With r2SCAN, we obtain for the hexagonal Sc4AlN3(10-10) surface (P63/mmc) a molecular H2 adsorption energy (DFT, r2SCAN) of -0.09 eV.
With r2SCAN, we obtain for the triclinic Bi4MgO8(1-10) surface (P-1) (remark: perhaps lowered by a distortion) a γ_surf of 0.4 J/m².